With rev-vdW-DF2, we obtain for the reaction Ir(CH2CHCH2)3* + O* → Ir(CH2CHCH2)2(CH2CHCH)* + OH* on Ir(211) precovered with 7.7 O per nm² (1.82 nm² cell) (remark: this method missed its lab check on clean surfaces' barriers; a lower path, on which other bonds change too, may exist) a reaction barrier referenced to the separately adsorbed reactants of 1.11 eV.
Calculations on one CO2 molecule in borosilicate glass with four B to 15 Si (modelled as Si30B8O72) (at one cell's bottleneck, in a ring of 6 Si, 2 B and 8 O atoms, centred 1.98 Å from the nearest atom of the undisturbed glass, closest contact C to O 2.32 Å) with r2SCAN on r2SCAN+rVV10 geometries (remark: not checked against measurements; the glass is a bond-switching model) yield a gas permeation barrier, taken as the maximum insertion energy along the easiest path through the glass with respect to the free gas of 1.06 eV and an overall diffusion barrier along the optimal minimum-energy path (MEP) through the glass, referenced to the lowest-energy site of 1.29 eV.
Calculations on the protolysis SiH3N(CH3)2 + CH3CH2OH → SiH2(N(CH3)2)(OCH2CH3) + H2 (gas phase) with PW6B95-D3(BJ)//ωB97X-D3(BJ) yield a 298 K reaction enthalpy of -104.9 kJ mol⁻¹.
With r2SCAN on r2SCAN+rVV10 geometries, we obtain for a C atom (in a molecule with no bond to the surface; bonded to 3 H and Ga; C-Ga 1.92 Å) of intact adsorbed GaMe3 on pristine (10-10) facet of β-phase Si3N4 (coverage 0.76 per nm²) (remark: partly dissociated, with a bond stretched by over 18%; at best metastable, as a reacted form is lower) a ground-state q_Bader(C) of -0.42 e.